Computed values

Compound	Space group	Method	Result
BaPd3P2	C2/m	r²SCAN	number of electrons in occupied 5p states per Ba atom 6.0; occupied Ba 5p band center relative to the Fermi level -13.47 eV; number of electrons in occupied 4d states per Pd atom 9.3; occupied Pd 4d band center relative to the Fermi level -3.38 eV; number of electrons in occupied 3p states per P atom 3.8; occupied P 3p band center relative to the Fermi level -4.12 eV
Ba₄BiAsO	I4mm	r2SCAN+rVV10	m* of holes parallel to the (001) plane 0.26 m_e; hole effective mass along c 1.5 m_e
Lu2PuO6	Immm	r²SCAN	valence-band separation Ev1 − Ev2 within the VBM spin channel 0.23 eV
Y3Zn8Ga3	Immm	r²SCAN	R(450 nm) 54 %; R(550 nm) 59 %; R(633 nm) 61 %; R(650 nm) 62 %
RbNaHg₂Br₆	R3̄	r2SCAN+rVV10	principal component of the electric field gradient at the rubidium site -2.84 ×10²¹ V/m²; EFG asymmetry parameter η at the Rb site 0.00; magnitude of the Rb quadrupole coupling constant 9.16 MHz; highest ν_NQR(Rb) 4.58 MHz; principal component of the electric field gradient at the sodium site 0.036 ×10²¹ V/m²; EFG asymmetry parameter η at the Na site 0.00
Cs2SrU3Se8	R3m	HSE	calculated direct gap Eg^dir 2.47 eV
C15 TaCo₂	Fd3̄m	r²SCAN	compression modulus 229 GPa
CsLiCe₂S₄	Cmcm	r2SCAN+rVV10	E_above_hull 0.0 meV per atom; cohesive energy of the solid 5.04 eV/atom; ρ 4.21 g/cc
CaFeP	P4/nmm	r2SCAN+rVV10	CIE 1976 lightness 72; CIELAB a* -3; CIELAB b* 7; C* 8
NaLi₂Rh₃O₆	C2/m	r²SCAN	principal component of the electric field gradient at the sodium site -0.191 ×10²¹ V/m²; EFG asymmetry parameter η at the Na site 0.49; magnitude of the Na quadrupole coupling constant 0.481 MHz; highest ν_NQR(Na) 0.250 MHz; principal component of the electric field gradient at the lithium site 0.042 ×10²¹ V/m²; EFG asymmetry parameter η at the Li site 0.05
K₂YIO₆	Fm3̄m	r²SCAN	formation energy per atom -1.89 eV/atom
CdZn₄Se₅	I4̄m2	r²SCAN	shear modulus 25.8 GPa; Young's modulus 68.0 GPa; transverse contraction ratio 0.32; ρ 5.35 g/cc; bulk modulus −V(∂P/∂V) 62.1 GPa; elastic anisotropy (universal index) 0.76
LiMoO₂	C2/m	r2SCAN+U	number of electrons in occupied 4d states per Mo atom 4.2; VBM-referenced center of mass of the occupied Mo 4d partial DOS -3.02 eV; number of electrons in occupied 2p states per O atom 5.1; VBM-referenced center of mass of the occupied O 2p partial DOS -3.97 eV
Na4CuPoO6	C2/c	r2SCAN+U	unsigned on-site spin magnetic moment (Cu, w/ SOC) 0.66 Bohr magnetons; total spin moment M_spin with spin–orbit coupling (SOC) 1.00 μB per formula unit
NiPdF₆	Fm3̄m	r2SCAN+U	volume 14.6 Å^3/atom
BaAgZnF₆	C2	r²SCAN	calculated VBM–CBM gap 1.09 eV
La₃Pd₂Al₄	C2/m	r²SCAN	interband imaginary permittivity ε″ at 0.5 eV 46; interband imaginary permittivity ε″ at 0.75 eV 48; interband imaginary permittivity ε″ at 1 eV 40; interband imaginary permittivity ε″ at 1.25 eV 33; interband imaginary permittivity ε″ at 1.5 eV 26; interband imaginary permittivity ε″ at 2 eV 20
YCo4Ge6	I-42m	r²SCAN	formation energy per atom -0.27 eV/atom
Sr5O(AsO4)3	P63/m	r2SCAN shifted to the HSE06 gap	static index of refraction (electronic only) 1.68; electronic contribution to the dielectric constant 2.81; refractive index at 589 nm 1.69; Δn (long-wavelength limit) 0.013; birefringence (λ = 589 nm) 0.016; Abbe number (νd) 51
InGaS₃	P6₁	r²SCAN	band-gap shift per unit pressure 60.8 meV/GPa; calculated ∂Eg/∂(ln V) -1.96 eV; calculated rate of change of the minimum vertical gap with the natural logarithm of volume -1.58 eV; bulk modulus −V(∂P/∂V) 32.2 GPa
Ba₂LaPt	Amm2	r2SCAN+rVV10	total spin moment M_spin with spin–orbit coupling (SOC) 0.14 μB per formula unit
Sr₂PdCu₂	C2/c	r²SCAN	interband imaginary permittivity ε″ at 0.5 eV 68; interband imaginary permittivity ε″ at 0.75 eV 41; interband imaginary permittivity ε″ at 1 eV 24; interband imaginary permittivity ε″ at 1.25 eV 17; interband imaginary permittivity ε″ at 1.5 eV 14; interband imaginary permittivity ε″ at 2 eV 9.8
SrMg₂Ga₂N₄	Cm	r2SCAN shifted to the HSE06 gap	refractive index at 589 nm for light polarized along b 2.34; refractive index n for 589 nm light polarised at 34° to the c axis 2.34; refractive index at 589 nm for light polarized at 11° to a 2.38
Y₅RhSe₄	I4/mmm	r²SCAN	interband imaginary permittivity ε″ at 3 eV 8.1; interband imaginary permittivity ε″ at 5 eV 7.5
Mg₆NiRh₅	Immm	r²SCAN	C44 79.8 GPa; C55 46.4 GPa; C66 79.6 GPa
YU₂O₆	Imm2	r2SCAN+U	valence-band separation Ev1 − Ev2 within the VBM spin channel 0.08 eV
SrCaZn₂As₃	C2/m	r2SCAN shifted to the HSE06 gap	static index of refraction (electronic only) 3.26; electronic contribution to the dielectric constant 10.7; refractive index at 589 nm 3.52; Δn (long-wavelength limit) 0.184; birefringence (λ = 589 nm) 0.141; photon energy at which the direct absorption coefficient reaches 1 μm⁻¹ 1.33 eV
K₃Ce₂VS₆	C2/m	r2SCAN+rVV10	μ_0M_s 0.15 T; spin polarisation P(EF) 100 %
KNaPaF₆	P3̄	r²SCAN	max. atomic-sphere spin moment ms 0.81 Bohr magnetons
C₁₉H₁₆N₂	P1̄	r2SCAN+rVV10	calculated direct gap Eg^dir 2.68 eV
Co₃FeS₄	P4̄3m	r²SCAN	number of electrons in occupied 3d states per Co atom 7.6; occupied Co 3d band center relative to the Fermi level -2.72 eV; number of electrons in occupied 3d states per Fe atom 6.5; occupied Fe 3d band center relative to the Fermi level -3.91 eV; number of electrons in occupied 3p states per S atom 4.7; occupied S 3p band center relative to the Fermi level -4.62 eV
TaNb2Si2	P4/mbm	r²SCAN	compression modulus 211 GPa